| Crystal | Space group | Functional | Imaginary part of the dielectric constant due to interband transitions at 3 eV | Imaginary part of the dielectric constant due to interband transitions at 5 eV |
|---|---|---|---|---|
| tetragonal IrPdGa<sub>2</sub> | P4/mmm | r2SCAN | 11 | 6.3 |
| hexagonal Mo<sub>4</sub>InAlC<sub>2</sub> | P-6m2 | r2SCAN | 18 | 11 |